r²SCAN predicts that the (110) surface of monoclinic Ta2SnO6 (space group C2/m) (14.1 Å film) (remark: doubtful: the cells may differ in a second way, such as a distortion that only some of them made, so their differences needn't come from the stated change) has a surface energy of 0.52 J/m2.
GGA-PBEsol gives the (100) surface of tetragonal TiNi2Si2 (space group P4/nmm) (3.6 Å film) a surface energy of 2.02 J/m2.